Computed values

SrCuNiP2 (space group I-4m2), (100) surface, 6.0 Å film; hybrid DFT (HSE06) (remark: doubtful: it includes the strain energy of another functional's geometry); surface energy γ 1.09 J m⁻²
ScSbS3 (space group P2_1/m, #11); r2SCAN+D3(BJ); reciprocal of the direction-averaged inverse hole effective mass 0.596 m₀
Mg2CuInS4 (space group I-42m, #121), substitutional manganese impurity at the copper site, 1-in-4 replacement; DFT (LDA) (remark: doubtful: the moment doesn't fit the electron count, so bands are partly filled on this k-mesh); cell spin magnetic moment 4.376 μB; largest atomic spin magnetic moment 4.274 μB
CaMgSn (space group Pnma, #62); optB88-vdW; average DOS within approximately ±0.4 eV of the Fermi level 0.176 states/eV per atom
TaFeCo2As2 (space group Pmc2_1, #26); SevenNet-l3i5 (machine-learned potential); bulk modulus 171 GPa
ZrTi3N4 (space group Cmmm, #65), substitutional oxygen impurity at the nitrogen site (next to 5 Ti and 1 Zr), x_O = 6.25%; DFT (r2SCAN); cell length a 6.139 Å; cell parameter along the b axis 8.670 Å; c-axis length 3.076 Å; average bond length at the dopant site (6 nearest neighbors) 2.264 Å; change in average atomic volume 0.267 %
La6InSn2 (space group P-62m), (10-10) surface, 7.5 Å film; DFT (r2SCAN); average DOS within approximately ±0.2 eV of the Fermi level 1.439 states/eV per atom
Li3Ba3SbBi2 (space group P-62m, #189); DFT (r2SCAN); elastic constant C44 25.19 GPa; maximum zone-centre vibrational frequency of the computational cell 251.4 cm⁻¹; VRH Poisson's ratio 0.262; longitudinal acoustic velocity (polycrystalline average) 3.078 km/s; transverse elastic wave velocity in the polycrystal 1.749 km/s; ΘD (elastic) 178.9 K
Ta4Ni5Sn5 (space group I-4, #82), neutral argon in an interstitial position, pure-element reservoirs, 28-atom supercell; DFT (r2SCAN); formation energy E_f 4.21 eV
NaBiHf2O6 (space group C2/m, #12); DFT-PBEsol; cell length a 11.16 Å; cell parameter along the b axis 5.690 Å; c-axis length 5.626 Å
NpPd2Si2 (space group I4/mmm), (100) surface, 4.0 Å film; MS-B86bl (remark: not the ground state); computed energy band gap 0.00 eV
Cd2ZnSeTe2 (space group I-4m2, #119), (100) facet, 11.0 Å thick film; DFT-PBEsol; surface energy γ 0.31 J m⁻²